compound & symmetry & method & result \\
\hline
Rb4AsBr3 (10-2) & P2_1, No. 4 & r²SCAN+rVV10 & surface energy γ 0.21 J/m^2 \\
Ni6RuZn & I4_1/amd, No. 141 & r²SCAN & computed electronic band gap 0.00 eV \\